Computed values

crystal; space group; case; theory; result
C8H8Br; C222; -; r2SCAN+rVV10; net moment 0.00 μB per atom
Be3BN; R-3m; -; DFT-PBEsol; net moment 0.00 μB per atom
TaTiO3N(11-1) surface; P2_1/c; -; DFT-r2SCAN; surface energy 1.28 J/m²
NiBi4Te3(10-14) surface; R3m; nonmagnetic calculation; r2SCAN+rVV10; surface energy 0.39 J/m²